alpha-Al2O3 (R-3c), interstitial W, charge +1, spin 1/2, about Ci symmetry, nucleus: Al with 6 O at 1.83 to 1.98 Å, 3.68 Å from the atom with the most spin, mean of 2 alike by DD-PBE0 on HSE06 geometries (remark: the isotropic part lacks core polarization) => isotropic ²⁷Al HFCC 9.83 MHz, ²⁷Al dipolar hyperfine coupling b (A∥ = a_iso + 2b) 0.84 MHz
wurtzite AlN, Si substituting for N (Si_{N}), charge +1, spin 1, about Cs symmetry, nucleus: Al with 4 N at 1.86 to 1.93 Å, 4.7 Å from the atom with the most spin, mean of 2 alike by r2SCAN on HSE06 geometries (remark: the isotropic part lacks core polarization) => isotropic ²⁷Al HFCC 6.37 MHz, ²⁷Al dipolar hyperfine coupling b (A∥ = a_iso + 2b) 1.02 MHz